First-principles data

Compound; System; Functional; Result
Ir(111) with a quarter monolayer of O adsorbed at fcc hollows in a (2×2) pattern; C atom (bonded to N and 3 C) of intact adsorbed tBuNH2, θ = 0.98 nm⁻²; r²SCAN+rVV10; "internuclear distance of the carbon-nitrogen bond 1.51 Å; minimum bond distance r_min(C–C) 1.52 Å; longest C–C bond length 1.53 Å; height z (z = 0 at the top heavy atom of the adsorbate-free surface) 2.3 Å"
m-zirconium dioxide; C_O–N_O pair, q = +1, 3-coordinate O site, point group C1; RPBE at r²SCAN's lattice; C-N bond distance at the defect site 1.286 Å
bare Cu(111); "C atom (bonded to N and 3 C; one of 2 alike) of intact adsorbed Mo(NtBu)2(NMe2)2, coverage 0.67 per nm²"; r²SCAN+rVV10; "internuclear distance of the carbon-nitrogen bond 1.47 Å; carbon–carbon bond length 1.53 Å; height z (z = 0 at the top heavy atom of the adsorbate-free surface) 3.4 Å"
h-boron nitride; C_B–V_B pair, at the experimental lattice constant, q = -1, point group Cs; HSE06; shortest C–N bond length at the defect 1.269 Å